Simulation summary

- Hg3Cd2S3Se2 (Imm2, no. 44), neutral point defect Vac(Se) (site 1 of 2), 30-atom host supercell, chemical potentials taken from the elemental phases: r²SCAN formation energy 1.93 eV
- AlIn7P8 (Fmm2, no. 42), neutral point defect Li(i), 32-atom host supercell, chemical potentials taken from the elemental phases: r²SCAN (remark: doubtful) formation energy 0.24 eV
- GaGe2Sb (I-42d, no. 122), neutral point defect Vac(Ge), 32-atom host supercell, chemical potentials taken from the elemental phases: WC (remark: doubtful: it includes the strain energy of another functional's geometry) formation energy 1.23 eV
- Nb2BGe (P6_3/mmc, no. 194), neutral point defect Vac(Ge), 32-atom host supercell, chemical potentials taken from the elemental phases: r²SCAN (remark: doubtful) formation energy 2.49 eV
- IrNbMg2 (F-43m, no. 216), neutral point defect Vac(Ir), 64-atom host supercell, chemical potentials taken from the elemental phases: optB88-vdW (remark: doubtful: it includes the strain energy of another functional's geometry) formation energy 5.25 eV
- NbTaC2 (R3m, no. 160), neutral point defect Vac(C) (site 2 of 2), 28-atom host supercell, chemical potentials taken from the elemental phases: HSE (remark: doubtful: it includes the strain energy of another functional's geometry) formation energy 2.42 eV
- Ni3PdPt2Fe2 (P4mm, no. 99), neutral point defect Vac(Ni) (next to 4 Fe, 4 Ni and 4 Pt), 32-atom host supercell, chemical potentials taken from the elemental phases: rev-vdW-DF2 (remark: doubtful: it includes the strain energy of another functional's geometry) formation energy 1.55 eV
- Co4ZrHf2Si4 (Immm, no. 71), neutral point defect Si(Co), 33-atom host supercell, chemical potentials taken from the elemental phases: SOGGA (remark: doubtful: it includes the strain energy of another functional's geometry) formation energy 0.25 eV
- Cr5B2Ge (I4/mcm, no. 140), neutral point defect Vac(B), 32-atom host supercell, chemical potentials taken from the elemental phases: rev-vdW-DF2 (remark: doubtful: it includes the strain energy of another functional's geometry) formation energy 2.09 eV
- CoRu3Ca2Ge4 (P-4m2, no. 115), neutral point defect Co(Ru) (site 2 of 3), 30-atom host supercell, chemical potentials taken from the elemental phases: HSE (remark: doubtful: it includes the strain energy of another functional's geometry) formation energy 0.78 eV
- Pd6YLa (P4/mmm, no. 123), neutral point defect Y(Pd) (next to 8 Pd and 4 Y), 32-atom host supercell, chemical potentials taken from the elemental phases: PET-OMat-S (machine-learned potential) formation energy 0.35 eV
- FePd7 (Fm-3m), neutral Pd vacancy (next to 12 Pd), 32-atom cell, Fe-rich: r²SCAN formation energy 1.34 eV
- Ni2PtMo (I4/mmm, no. 139), neutral point defect Vac(Pt), 32-atom host supercell, chemical potentials taken from the elemental phases: MACE-MPA-0 (machine-learned potential) formation energy 2.36 eV
- Ba6RhSb2 (P31m), neutral H interstitial, 27-atom cell, from the pure elements: vdW-DF3-opt1 (remark: doubtful: it includes the strain energy of another functional's geometry) formation energy -0.76 eV
- Cu2Ag3Co2 (Cm, no. 8), neutral point defect Ag(Co) (next to 5 Ag, 2 Co and 5 Cu), 35-atom host supercell, chemical potentials taken from the elemental phases: SCAN+rVV10 (remark: doubtful: it includes the strain energy of another functional's geometry) formation energy -0.72 eV
- Rb2TaSCl5 (I4mm), neutral Rb vacancy, 36-atom cell, from the pure elements: r²SCAN formation energy 5.34 eV
- VPO5 (vanadyl phosphate), neutral point defect Va(V) in a sheet, 28-atom host supercell, chemical potentials taken from the elemental phases: LDA (remark: doubtful: it includes the strain energy of another functional's geometry) formation energy 12.61 eV
- NbHf4N5 (I4/m, no. 87), neutral point defect Vac(Hf), 30-atom host supercell, chemical potentials taken from the elemental phases: HSE (remark: doubtful: it includes the strain energy of another functional's geometry) formation energy 1.92 eV
- Zr2MnPt9 (P4/mmm), neutral Zr-on-Pt antisite (site 1 of 4), 24-atom cell, from the pure elements: r²SCAN formation energy -1.17 eV
- Sn2Ge5Se3Te4 (P1), neutral Te-on-Sn antisite (next to 1 Se and 5 Te), 28-atom cell, from the pure elements: PET-OMAD-S (machine-learned potential) formation energy 0.89 eV
- AlIrV6 (Pm-3, no. 200), neutral point defect Va(Ir), 32-atom host supercell, chemical potentials taken from the elemental phases: LDA (remark: doubtful: it includes the strain energy of another functional's geometry) formation energy 5.62 eV
- LaCu10In (Pmmm), neutral Cu vacancy (site 5 of 5), 24-atom cell, from the pure elements: SevenNet-0 (machine-learned potential) formation energy 0.87 eV
- Al9Ru2Y3 (Immm, no. 71), neutral point defect Vac(Al) (8-fold site), 28-atom host supercell, chemical potentials taken from the elemental phases: HSE (remark: doubtful: it includes the strain energy of another functional's geometry) formation energy 2.25 eV
- CdAgLaP2 (P3m1, no. 156), neutral point defect Cd(P) (next to 1 Ag, 3 Cd and 3 La), 30-atom host supercell, chemical potentials taken from the elemental phases: PET-MAD-S 1.6 (machine-learned potential) formation energy 2.75 eV
- SnCd4Se5 (C2/m, no. 12), neutral point defect Vac(Cd) (site 1 of 2), 30-atom host supercell, chemical potentials taken from the elemental phases: r²SCAN formation energy 1.32 eV
- TiZr7N8 (P4/mmm, no. 123), neutral point defect Vac(N) (site 3 of 4), 32-atom host supercell, chemical potentials taken from the elemental phases: SevenNet-l3i5 (machine-learned potential) formation energy 2.77 eV
- Cu7Ir (Fm-3m, no. 225), neutral point defect Vac(Ir), 32-atom supercell, Cu-rich conditions: r2SCAN+SOC (remark: doubtful: it includes the strain energy of another functional's geometry) formation energy 1.88 eV
- Cr2Tl2BaO8 (R-3m, no. 166), neutral point defect Vac(O) (2-fold site), 26-atom host supercell, chemical potentials taken from the elemental phases: r2SCAN+rVV10 formation energy 4.10 eV
- Ag5Pt3 (P4/mmm, no. 123), neutral point defect Vac(Pt) (next to 4 Ag and 8 Pt), 32-atom supercell, Pt-rich conditions: GGA-PBEsol (remark: doubtful) formation energy 1.05 eV
- Mo2WTe6 (P-6m2, no. 187), neutral point defect Vac(Te) (site 1 of 3), 36-atom host supercell, chemical potentials taken from the elemental phases: r2SCAN+rVV10 formation energy 3.03 eV
- Pd2BaGeAs (I4/mmm, no. 139), neutral point defect Ge(As), 30-atom host supercell, chemical potentials taken from the elemental phases: r2SCAN+rVV10 formation energy 0.57 eV
- RhIrW2 (I4/mmm, no. 139), neutral point defect W(Rh), 32-atom host supercell, chemical potentials taken from the elemental phases: r²SCAN formation energy 1.60 eV